Computed values

crystal & system & functional & remark & kinetic energy of the atoms that stay (at the run's end, after 334 fs) [eV] & gain in potential energy (at the run's end, after 334 fs) [eV] & energy carried off by the damping that stands for the surrounding solid (at the run's end, after 334 fs) [eV] \\
\hline
rearranged amorphous Al$_{2}$O$_{3}$ with F & one impact of a neutral 35 eV Ar atom, perpendicular impact 0.1 Å from the topmost atom (F), trajectory 0.07 Å from F at +1.3 Å relative to the top and 0.98 Å from Al at the top, substrate T = 0 K & r²SCAN molecular dynamics & one trajectory, not a mean; a learned potential made the glass & 9.86 & 11.74 & 12.75 \\